Formula  Space group  System  Functional  Remark  Result  experiment
Al1 Ga2 P3(100) surface  #44  t<sub>film</sub> = 3.9 Å  SCAN  -  ionization energy 6.01 eV  -
face-centered cubic palladium(111) surface  -  t<sub>film</sub> = 11.4 Å  DFT-PBE  -  surface energy 1.30 J/m2  Pd (fcc, Fm-3m): mean surface energy = 2.1 J/m²
B1 La1 N2  #2  neutral B interstitial, 24-atom supercell, elemental reference states  RPBE+D3  doubtful: it includes the strain energy of another functional's geometry  defect formation energy 3.63 eV  -
HfZrO<sub>4</sub> (hafnium zirconate)  #11  (010) face, t<sub>film</sub> = 7.1 Å  DFT-HSE06  -  calculated smallest direct gap 5.178 eV  -
Al1 As1 In2 P2(11-20) surface  #156  t<sub>film</sub> = 8.2 Å  DFT-PBEsol  -  ionization energy 5.29 eV  -
galena (lead monosulfide)  #225  neutral O at an interstitial site, 32-site supercell, μ_S at the S-rich limit  DFT-PBE  -  defect formation energy -0.24 eV  -
D022 titanium trialuminide(100) surface  -  t<sub>film</sub> = 5.7 Å  PET-OMAD-S (machine-learned potential)  -  surface energy 1.88 J/m2  -
RhTaO4  I41md  (110) surface, 7.1 Å film  BLYP  doubtful: it includes the strain energy of another functional's geometry  surface energy 1.11 J/m2  -
As2 Ca1 Co2(100) surface  #139  t<sub>film</sub> = 4.0 Å  DFT-PBE  -  work function 4.61 eV  -
Pt2 S1 Se3  #10  -  MS2  doubtful: it includes the strain energy of another functional's geometry  energy of formation -0.33 eV/atom  -
D023 zirconium trialuminide(100) surface  #139  t<sub>film</sub> = 10.0 Å  PET-OMAD-S (machine-learned potential)  -  surface energy 1.72 J/m2  -
LiZnP  F-43m  Pb substituting for Li, 1 in 16  DFT (LDA)  doubtful: it includes the strain energy of another functional's geometry  substitution energy 5.01 eV  -